{"formula": "a free-standing (211) film of 3 cation layers cut from antipolar orthorhombic (Pbca) ZrO2", "case": "indexed on a 10.1 × 5.3 × 5.1 Å cell, bare", "xc": "one-shot HSE06 on r2SCAN+rVV10 orbitals and geometries", "remark": "not checked against measurements; the k-mesh can miss a band edge", "Eea relative to the bulk conduction-band edge (mean of both sides) [eV]": 2.62}
{"formula": "isolated slab with 6 metal-atom layers built from bulk ferroelectric Pca21 Hf0.5Zr0.5O2 in the (100) orientation", "case": "slab with 1 additional O per side in a 26 Å² cell forming surface peroxide, c as the polar axis, Hf planes alternating with Zr planes", "xc": "one-shot HSE06 on r2SCAN+rVV10 orbitals and geometries", "remark": "not checked against measurements; the k-mesh can miss a band edge", "E_vac − E_CBM(bulk) at the positive polar face [eV]": 2.69, "bulk-referenced electron affinity (negative polarization face) [eV]": 2.87}
{"formula": "a free-standing (111) film of 3 cation layers cut from non-polar orthorhombic (Pbcn) HfO2", "case": "indexed on a 4.9 × 5.7 × 5.2 Å cell, bare", "xc": "HSE06 on r2SCAN+rVV10 geometries", "remark": "not checked against measurements; it may have no barrier to the lower form; only metastable; the k-mesh can miss a band edge", "Eea relative to the bulk conduction-band edge (mean of both sides) [eV]": 2.09}